Q: What does r2SCAN+rVV10 give for a cubic-derived (Fm-3m) HfO2 (111) film with 5 layers of metal ions and vacuum on both sides (with 2 × (O replaced by 2 F) on each face per 44 Å² cell) (remark: not checked against measurements; the film left that phase as it relaxed, and what it became depends on the search)?
A: The out-of-plane distance between metal-ion layers 1 and 2, numbered from each free surface and averaged over the two is 3.128 Å and the out-of-plane distance between metal-ion layers 2 and 3, numbered from each free surface and averaged over the two is 3.123 Å.

Task: estimate the r2SCAN+rVV10 result for a free-standing (111) film of 2 cation layers cut from non-polar orthorhombic (Pbcn) Hf0.5Zr0.5O2 (indexed on a 4.9 × 5.7 × 5.2 Å cell, Hf and Zr in alternate planes, bare) (remark: not checked against measurements; it may have no barrier to the lower form; only metastable).
Answer: interlayer separation Δz between cation planes 1 and 2 (plane 1 on the higher-vacuum-level side) 2.974 Å